Compound & Theory & Remark & Ir-C distance in the transition state (breaking bond) [Å] & Magnitude of the transition state's imaginary frequency (rigid slab) [cm-1] & Net Bader charge on the adsorbate in the transition state [e] & Zero-point correction to the forward barrier [eV] \\
\hline
surface reaction Ir(cyclo[CCHCHCHCH])(C₂H₄)₂_ads → Ir(C₂H₄)₂_ads + cyclo[CCHCHCHCH]_ads on Ir(211) & rev-vdW-DF2 & the barrier may be too low, as DFT didn't follow the whole path & 2.71 & 29 & -0.48 & -0.04 \\